{"compound": "gaseous MoH5⁻", "system": "anion of: molybdenum pentahydride", "method": "ωB97M-V//ωB97X-D3(BJ)", "ground-state spin multiplicity": 3}
{"compound": "MgO", "system": "Ag_Mg, q = -1, defect density 1×10²⁰ cm⁻³, RTA at 300 K, without phonon-carrier scattering", "method": "HSE06 (partly with r2SCAN force constants) + T-matrix and Boltzmann transport", "remark": "the same calculation in r2SCAN missed its lab check on dopants that give free carriers; the defect's scattering is probably a little low", "phonon frequency (below which 50% of the heat is carried) [THz]": 6.6, "phonon mean free path (below which 50% of the heat is carried) [nm]": 26}
{"compound": "tetragonal SrTiO₃", "system": "V_Sr, charge -2, atom: Sr with 12 O at 2.66 to 2.90 Å, 3.9 Å from the defect", "method": "r2SCAN meta-GGA", "Bader charge of Sr (ground state) [e]": 1.62, "change in the Bader charge of Sr (from the perfect crystal) [e]": -0.01}
{"compound": "otherwise hydrogen-terminated GaN(0001) 2×2 surface with nitrogen adatoms", "system": "reaction SiH3* + H* → SiH4(g) (recombinative desorption) at an adatom and the nearest rest atom (N-SiH3 and Ga-H), 1.05 nm² supercell", "method": "transition-state theory on r2SCAN+rVV10", "remark": "this method missed its lab check on barriers; the products lie above the transition state", "log10 of the rate constant of crossing the barrier in s⁻¹ (700 °C)": -2.9, "log10 of the rate constant of crossing the barrier in s⁻¹ (900 °C)": -0.2, "log10 of the rate constant of crossing the barrier in s⁻¹ (1100 °C)": 1.7}
{"compound": "Rh self-diffusion along the coincidence interface of Rh(111) with Ti(0001)", "system": "heterointerface cell of 16:13 surface cells at 13.9°, Ti lattice strained to fit by 1.6% and 1.6%", "method": "GGA-PBEsol", "remark": "the same calculation in r2SCAN missed its lab check; an idealized interface; metastable, as the host can rebuild around the defect", "formation energy of the Rh vacancy [eV]": 1.64}
{"compound": "gas-phase reaction SbH2(NH2) → SbH + NH3", "method": "r2SCAN-D4//PBE0-D3(BJ)", "remark": "not checked against measurements; the products need a change of spin", "activation enthalpy at 298 K (one step) [kJ/mol]": 176.7}
{"compound": "gas-phase ion-pair formation e⁻ + AlH(NMe2) → Al(NMe2)⁺ + H⁻ + e⁻", "method": "ωB97M-V//ωB97X-D3(BJ)", "remark": "not checked against measurements; unsure, as CCSD(T) disagrees", "thermochemical threshold energy at 0 K [eV]": 8.56}
{"compound": "aqueous cleavage of the Si-Ge bond of Si(OSiH3)(GeH3)2-GeH3 (a cluster model of SiGe under its native oxide) by water", "system": "direct mechanism in pure water, no adduct, 3 extra explicit H2O", "method": "ωB97M-V/SMD//B3LYP-D4", "remark": "this method missed its lab check", "Gibbs energy of the reactant complex relative to the separated reactants (25 °C) [kJ/mol]": 25.3, "Gibbs energy of the first transition state relative to the separated reactants (Si-O forms, Si-Ge breaks and H transfer, 25 °C) [kJ/mol]": 86.2, "Gibbs energy of the intermediate relative to the separated reactants (with the bond broken and a new group on the center, 25 °C) [kJ/mol]": 68.5, "Gibbs energy of the second transition state relative to the separated reactants (2 H transfers, 25 °C) [kJ/mol]": 75.4, "Gibbs energy of the product complex relative to the separated reactants (25 °C) [kJ/mol]": -61.0}
{"compound": "hydroxylated (0001) surface of wurtzite ZnO with 5.6 bridging OH groups per nm²", "system": "surface Zn atom (bonded to 3 O, and to N of the adsorbate; 0.7 Å below the adsorbate-free surface's top heavy atom) beside the adsorbed product of the step O-H* + Zr(NMe2)4 → O-Zr(NMe2)3* + HNMe2, areal coverage of 0.92 per square nanometer", "method": "PBEsol ΔSCF on r2SCAN+rVV10 geometries", "remark": "its lab check passed, but had no case like this; the slab has an unscreened polarization field; the slab's own field lowers the top's lines by roughly 0.2 eV against the substrate's; its calibration, in a metal, may not carry over; the product may have lower forms", "core-level Zn 2p3/2 binding energy (from the vacuum level of the adsorbate-free surface, calibrated to one measured line) [eV]": 1023.98}
{"compound": "Si", "system": "Osᵢ, spin state with total moment 1 μB for defect charge +1 and 2 μB for defect charge 0", "method": "r2SCAN meta-GGA", "mass-weighted displacement ΔQ between the charge states (+1/0) [amu^½ Å]": 0.52, "largest displacement of an atom between the charge states (+1/0) [Å]": 0.03}
{"compound": "low-cristobalite SiO₂ (101) facet terminated by single silanols at 4.9/nm²", "system": "Br atom (bonded to B; accepting an H bond from O; one of 3 alike) of intact adsorbed BBr3, areal coverage of 0.61 per square nanometer", "method": "r2SCAN+rVV10", "bond length Br-B [Å]": 2.02, "hydrogen-bond length from H to its acceptor (accepted from O) [Å]": 2.35, "height above the adsorbate-free surface's top heavy atom [Å]": 2.1}
{"compound": "bare copper(111)", "system": "reaction HfCl4 → HfCl3* + Cl* at a full inhibitor layer of butylamine (bound by BuNH2 → C4H10N* + ½ H2; 6.1 per nm²), 1.48 nm² supercell, gas pressure 10 Pa", "method": "transition-state theory on rev-vdW-DF2//r2SCAN+rVV10", "remark": "not checked against measurements; a product has no bond to the surface, and might desorb; an inhibitor lifts off the surface, over an unknown barrier; from a constrained structure, not a true saddle; includes a rearrangement of the surface; the inhibitors move aside, over an unknown barrier; the product can fall back, so it assumes a further step that takes 1 s; with estimated vibrations", "log10 of the net rate per site in s⁻¹, ignoring competing reactions (150 °C)": -5.2, "log10 of the net rate per site in s⁻¹, ignoring competing reactions (250 °C)": -4.5, "log10 of the net rate per site in s⁻¹, ignoring competing reactions (350 °C)": -5.4}
{"compound": "2nd intermediate in Ge-Si cleavage with HF₂⁻(aq) as the etching species and the Ge(OH)₂F-SiH₃ cluster standing in for SiGe", "system": "3 further explicit waters, etchant at 1 mol/L, associative path; at this point: adduct", "method": "B3LYP-D4/C-PCM", "Ge-Si distance (bond to the leaving group) [Å]": 2.404}
{"compound": "SrRu₂P₂", "space_group": "I4/mmm", "system": "r2SCAN lattice parameters and atomic positions", "method": "r2SCAN + SOC", "product ρλ of resistivity and mean free path (constant mean free path, along a) [×10⁻¹⁶ Ω m²]": 18.8, "product ρλ of resistivity and mean free path (constant mean free path, along c) [×10⁻¹⁶ Ω m²]": 24.1, "product ρλ of resistivity and mean free path (constant mean free path, from the conductivity's mean over directions) [×10⁻¹⁶ Ω m²]": 20.3}
{"compound": "the gas-phase dissociative electron attachment e⁻ + CH2OH → HOCH + H⁻", "system": "parent molecule: hydroxymethyl radical", "method": "ωB97M-V//ωB97X-D3(BJ)", "remark": "not checked against measurements", "thermochemical threshold energy at 0 K [eV]": 2.68}
{"compound": "reaction 2 MoOCl4(g) + 14/3 SiH3Cl(g) → MoSi2(s) + MoO2Cl2(g) + 8/3 SiCl4(g) + 7 H2(g)", "method": "CCSD(T) with measured sublimation enthalpies and rev-vdW-DF2's formation energy of the solid", "reaction enthalpy at 298 K [eV]": -7.97}
{"compound": "gaseous W(CO)2(N2)⁺", "system": "quartet, cation of: dicarbonyl(dinitrogen)tungsten", "method": "ωB97X-D3(BJ)", "shortest W-C distance (center to ligand) [Å]": 1.986, "longest W-C distance (center to ligand) [Å]": 2.057, "W-N distance (center to ligand) [Å]": 2.196, "C-W-C angle [degrees]": 88, "smallest C-W-N angle [degrees]": 95, "largest C-W-N angle [degrees]": 177}
{"compound": "isolated neutral P–Tl atom pair", "system": "lowest electronic state found, relative to the separated-atom limit", "method": "scalar-relativistic Hartree-Fock", "remark": "not checked against measurements", "interaction energy (0.6 Å apart) [eV]": 998.1, "interaction energy (0.7 Å apart) [eV]": 603.2, "interaction energy (0.8 Å apart) [eV]": 369.3, "interaction energy (0.9 Å apart) [eV]": 227.7}
{"compound": "gas-phase reaction Al(CH3CH(CH3)O)(C2H5)2 → Al(C2H5)2 + CH3CH(CH3)O", "method": "a collision-limit estimate on ωB97M(2)//PBE0-D3(BJ) with Lindemann falloff", "remark": "not checked against measurements", "log10 of an upper bound on the rate constant in s⁻¹ (300 °C, in 100 Pa of N2)": -25.4}
{"compound": "conversion of aqueous [Fe(H₂O)₆]²⁺ to [Fe(C₅H₇O₂)(H₂O)₄]⁺ with uptake of one C₅H₇O₂⁻ and loss of 2 H₂O", "system": "ligand, in any protonation state: acetylacetonate", "method": "r2SCAN-D4/SMD//B3LYP-D4 with 12 explicit outer waters", "remark": "the same calculation in ωB97M-V/SMD missed its lab check; the method's mean absolute error on like measurements is 1.9 log units", "log10 of the binding constant at 25 °C": 11.8}
{"compound": "RuBr₃", "space_group": "P6₃/mcm", "method": "r2SCAN+rVV10//rev-vdW-DF2", "remark": "not checked against measurements; has imaginary modes; open d shells are described poorly without a U", "energy of formation (from solid Ru and Br₂ gas) [eV/atom]": -0.6}
{"compound": "Si dangling bond (backed by two Ge and one Si) with added Cl near the interface of HfO2/SiO2 on Si0.75Ge0.25(001) strained to Si", "system": "0.6 Å inside Si₀.₇₅Ge₀.₂₅ from its lower (001) interface with SiO₂ (interface 4)", "method": "r2SCAN meta-GGA", "remark": "one site in one model; shallow levels aren't counted; a lower structure may be missing", "stable charge across the gap of Si0.75Ge0.25 [e]": 0.00}
{"compound": "amorphous multicomponent oxide with In, Ga and Zn cations in a mole ratio of 2:1:1", "system": "O atom (bonded to 2 In, 1 Ga and 1 Zn; 4.00 Å from the defect) at interstitial H (charge -1; as H on metal; nearest metals In at 1.7 Å, In at 2.1 Å, Zn at 2.5 Å, In at 3.2 Å and In at 3.4 Å)", "method": "HSE06 on r2SCAN geometries", "remark": "such values missed their lab check; a learned potential made the glass; usually not the lowest form at this charge; includes a lasting rearrangement of the glass", "quadrupole coupling C_Q of ¹⁷O [MHz]": 2.15}
{"compound": "hydrogenated amorphous silicon carbonitride (a-SiCN:H, 39 at.% H, Si₃₆N₂₂C₂₈H₅₄ cell)", "system": "reaction Si-N + HBr → Si-Br + H-N of one molecule with one Si-N bond, at one 1.76 Å bond picked as typical, with the attacked Si bonded to 1 H, 1 N and 2 C, and the leaving N to 3 Si at angles of 106° and 117° to the bond, in the product", "method": "r2SCAN+rVV10", "remark": "the glass is a bond-switching model", "Bader charge of the attacked Si [e]": 2.67, "Bader charge of the leaving N [e]": -1.96, "Bader charge of the molecule's Br [e]": -0.70, "Bader charge of the transferred H [e]": 0.42}